Simulation summary

r2SCAN run on Ba3ZrTi2O9 (Pmm2), +2% uniaxial strain along [001], other dimensions held finished: mean nearest-neighbour (NN) spacing = 2.126 Å, shortest O nearest-neighbour distance = 1.815 Å, maximum distance from O to its first-shell neighbors = 2.157 Å
PBE run on TiVO₄ (Cmmm), +3% biaxial strain parallel to (001), zero out-of-plane strain finished: mean nearest-neighbour (NN) spacing = 1.945 Å, shortest O nearest-neighbour distance = 1.935 Å, maximum distance from O to its first-shell neighbors = 2.109 Å